We ran GLLB-SC on a sheet of Bi2ScSbSe2Te4 and found that its calculated direct band gap is 1.956 eV.